Calculated properties

r²SCAN+rVV10//rev-vdW-DF2 run on reaction CoCp(CO)2(g) + 16/7 Al(CH3)3(g) → CoAl(s) + 9/7 Al(CH3)2Cp(g) + 2 CO(g) + 20/7 CH4(g) (remark: this method missed its lab check, putting depositions too far uphill) finished: ΔE_elec of reaction = -1.00 eV, ΔG_rxn (200 °C, each gas at 1 bar) = -2.36 eV, ΔG_rxn (300 °C, each gas at 1 bar) = -2.63 eV, ΔG_rxn (400 °C, each gas at 1 bar) = -2.89 eV
r²SCAN ΔSCF on r²SCAN+rVV10 geometries run on bare β-Si3N4 (0001) surface, In atom (bonded to 3 N of the surface) of reacted InMe3 (split into In (on N) and 3 × CH3 (on Si)), coverage 0.67 per nm² (remark: its lab check passed, but had no case like this; the surface is metastable, as it has a lower form; its calibration, in a metal, may not carry over; other products may be lower) finished: binding energy E_b of the indium 3d5/2 level with respect to the vacuum level of the surface without adsorbates (calibrated to one measured line) = 451.10 eV